First-principles data

| crystal | case | functional | remark | non-radiative hole-capture barrier by Marcus theory, starting from charge state -2 [eV] |
|---|---|---|---|---|
| beta-gallium(III) oxide | pair made of a gallium-site vacancy and fluorine on the oxygen site, Ga site with 4 O neighbours at a mean 1.84 Å and O site with 3 Ga neighbours at a mean 1.91 Å, magnetic moment 1 μ_B at q = -1 and 0 μ_B at q = -2, metastable configuration at q = -1 | HSE06 | the carrier changes its orbital on the way; the host also self-traps holes; such barriers missed their lab check, and real ones can be far lower | 0.02 |